Crystal & Symmetry & System & Functional & Remark & Result \\
\hline
gas-phase ion-pair formation e⁻ + SnH(NMe2)2 → Sn(NMe2)2⁺ + H⁻ + e⁻ & - & - & ωB97M-V//ωB97X-D3(BJ) & not checked against measurements & thermochemical threshold energy at 0 K 7.52 eV \\
diamond cubic Si & Fd-3m & interstitial Al, net spin 1 μB at charge +2 and 0 μB at charge +1 & HSE06 & such values missed their lab check & relaxation energy (charge +2, from the geometry of charge +1) 0.01 eV; Huang Rhys factor (charge +2, from the geometry of charge +1) 0.32; effective phonon energy (charge +2, along the +2/+1 configuration coordinate) 34 meV; relaxation energy (charge +1, from the geometry of charge +2) 0.01 eV; Huang Rhys factor (charge +1, from the geometry of charge +2) 0.31; effective phonon energy (charge +1, along the +2/+1 configuration coordinate) 33 meV \\
free pair of neutral nitrogen and gold atoms & - & lowest electronic state found, relative to the separate atoms & scalar-relativistic ωB97M-V & not checked against measurements & interaction energy (0.2 Å apart) 8667.9 eV; interaction energy (0.25 Å apart) 5357.6 eV; interaction energy (0.3 Å apart) 3492.1 eV; interaction energy (0.35 Å apart) 2344.8 eV; interaction energy (0.4 Å apart) 1630.0 eV; interaction energy (0.45 Å apart) 1169.6 eV \\
free-standing (-111) slab of monoclinic (P21/c) ZrO₂ with 5 cation layers & - & with 1 HF taken up on each face per 44 Å² cell & one-shot HSE06 on r²SCAN+rVV10 orbitals and geometries & not checked against measurements; sensitive to the arrangement of H; the k-mesh can miss a band edge & ionisation energy (mean of both faces) 7.56 eV; electron affinity (mean of both faces) 2.09 eV; calculated band gap (counting any surface states) 5.5 eV \\
4H-SiC & - & Be_C defect, on the quasi-cubic site of C, net spin 0 μB at charge +2 and 1 μB at charge +1, in a metastable form at charge +1 & r2SCAN & it has rearranged away from the named sites; one charge is never the lowest (negative U); such values missed their lab check & emission width at 0 K (electron capture at charge +2) 0.36 eV; emission width at 0 K (hole capture at charge +1) 0.37 eV \\
CHC(O)CO/Cu(111) adsorption system & - & - & r²SCAN+rVV10//rev-vdW-DF2 & the same calculation in rev-vdW-DF2 missed its lab check & formation energy (against CH4(g), H2O(g) and H2(g)) 6.72 eV \\
amorphous InGaZnO4 & - & Ga atom (bonded to 4 O; 3.67 Å from the defect) at interstitial H (charge -1; as H on metal; nearest metals Zn at 1.7 Å, Zn at 1.8 Å, Ga at 3.0 Å, Ga at 3.0 Å and Zn at 3.2 Å) & HSE06 on r²SCAN geometries & such values missed their lab check; a learned potential made the glass; usually not the lowest form at this charge & quadrupole coupling C_Q of ⁷¹Ga -12.6 MHz \\
amorphous In-Ga-Zn-O (In:Ga:Zn = 4:1:1) & - & interstitial H (charge 0; as H on metal; nearest metals In at 2.2 Å, In at 2.6 Å, Ga at 2.6 Å, In at 2.7 Å and In at 3.0 Å) & LAK on r²SCAN geometries & not checked against measurements; a learned potential made the glass; the structure isn't a minimum in HSE06; this form is never the stable one in HSE06 & standard deviation of the whole ESR pattern from In, Ga and H hyperfine splittings 42.6 mT; standard deviation of the whole ESR pattern from In, Ga and H hyperfine splittings (without the nucleus that adds most) 23.7 mT; participation ratio of the spin (as a share of a cell of about 170 atoms) 0.026 \\
nitrogen substituting for oxygen in amorphous indium gallium oxide with In:Ga = 1:2 & - & charge +1, as N bonded to an O, with O bonded to Ga at 1.88 Å, Ga at 2.14 Å, and N bonded to Ga at 1.95 Å, Ga at 1.97 Å, Ga at 2.00 Å & r2SCAN & a learned potential made the glass & O-N bond length 1.531 Å; highest harmonic wavenumber of the defect's atoms, with the host held 812 cm-1; Bader charge of that O -0.91 e; Bader charge of that N -0.95 e \\
all-amorphous ZrO₂-on-Al₂O₃ stack & - & O atom (bonded to 1 Al at 1.82 Å and 2 Zr at 2.05 to 2.18 Å; 1.7 Å from the defect's centre; 1.3 Å into the amorphous ZrO2 from the interface) at an O vacancy (charge +1; spin moment 1 μB; 1.7 Å into the amorphous ZrO2 from the interface) in a stack & r²SCAN ΔSCF on HSE06 geometries & atoms' shifts narrowly missed their lab check; one small model of the interface; the mean of any spin-split line; includes a wider rearrangement of the stack; the carrier is trapped on other atoms nearby & core-level O 1s binding-energy shift (relative to the mean line inside the amorphous ZrO2 without the defect) 0.35 eV \\
zinc-blende GaAs & - & (Hᵢ–V_Ga) defect complex, charge 0, spin 1, about Cs symmetry, nucleus: As with 4 Ga at 2.45 to 2.47 Å, 4.04 Å from the atom with the most spin, mean of 2 alike & HSE06 & the ground state is unsure & quadrupole coupling eQVzz/h of ⁷⁵As 11.0 MHz; field-gradient asymmetry η 0.76; net spin on the atom (in its Voronoi cell) 0.041 electrons; net s spin on the atom (in its PAW sphere) 0.001 electrons; net p spin on the atom (in its PAW sphere) 0.024 electrons \\
amorphous In-Ga-Zn-O (In:Ga:Zn = 2:1:2) & - & O atom (bonded to 3 In and 1 Ga; 3.31 Å from the defect) at an O vacancy (charge 0; the missing O was bonded to 1 In and 2 Ga; nearest metals Ga at 1.6 Å, Ga at 1.6 Å, In at 2.7 Å, Ga at 3.2 Å and Zn at 3.3 Å) & r2SCAN & not checked against measurements; a learned potential made the glass; with the core hole its sign may differ & initial-state O 1s binding-energy shift (relative to its element's mean in the defect-free film) 0.09 eV; initial-state O 1s binding-energy shift (relative to the same atom without the defect) -0.22 eV \\
gas-phase ligand exchange between SiHCl₃ and Al(CH₃)₃ to form SiCl₃CH₃ and AlH(CH₃)₂ & - & - & PBE0-D3(BJ)//ωB97X-D3(BJ) & not checked against measurements & reaction enthalpy at 298 K -19.6 kJ/mol \\
protolytic elimination of C₂H₆ from Al(C₂H₅)₃ + HI to form Al(C₂H₅)₂I in the gas phase & - & - & r²SCAN-D4//ωB97X-D3(BJ) & - & reaction enthalpy at 298 K -175.8 kJ/mol \\
gas-phase dissociation CrO2H(OiPr) → CrO2(OiPr) + H & - & - & r²SCAN-D4//ωB97X-D3(BJ) & not checked against measurements; the double hybrid and the other functionals disagree & bond dissociation energy at 0 K 2.46 eV \\
Ti(CH3CH(CH3)O)3(NH3) adsorbed on N/Ti-terminated TiN(100) & - & - & rev-vdW-DF2 & this method missed its lab check & formation energy (against Ti(s), CH4(g), H2O(g), NH3(g) and H2(g)) -0.19 eV \\